Simulation summary

Compound  Space group  Case  Method  Remark  Result
rhombohedral bismuth triselenide  R-3m  rhodium-for-bismuth substitution  r²SCAN+rVV10  -  Bader charge on Rh for defect charge state q = 0 0.40 e
YAG (yttrium aluminum garnet)  Ia-3d  rhodium-for-yttrium substitution  r2SCAN  -  Bader charge on Rh for defect charge state q = +2 1.68 e; Bader charge on Rh for defect charge state q = +1 1.58 e; Bader charge on Rh for defect charge state q = 0 1.39 e; Bader charge on Rh for defect charge state q = -1 1.14 e; Bader charge on Rh for defect charge state q = -2 0.52 e
Ga7AlAs8  F-43m  rhodium-for-aluminum substitution, ordered phase of the alloy  r2SCAN  -  Bader charge on Rh for defect charge state q = +2 -0.05 e; Bader charge on Rh for defect charge state q = +1 -0.05 e; Bader charge on Rh for defect charge state q = -2 -0.16 e
HfZrO4 (HZO)  Cmmm  rhodium-for-hafnium substitution  r2SCAN  -  Bader charge on Rh for defect charge state q = +3 2.00 e; Bader charge on Rh for defect charge state q = +2 2.05 e; Bader charge on Rh for defect charge state q = +1 1.89 e; Bader charge on Rh for defect charge state q = 0 1.70 e; Bader charge on Rh for defect charge state q = -1 1.43 e; Bader charge on Rh for defect charge state q = -2 1.12 e
InAlP2  P-4m2  Rh on In's site  r2SCAN  this charge state isn't settled  Bader charge on Rh for defect charge state q = 0 0.00 e; Bader charge on Rh for defect charge state q = -1 -0.03 e; Bader charge on Rh for defect charge state q = -2 -0.06 e
rhombohedral LN  R3c  rhodium-for-niobium substitution  r2SCAN  this charge state isn't settled  Bader charge on Rh for defect charge state q = +4 1.94 e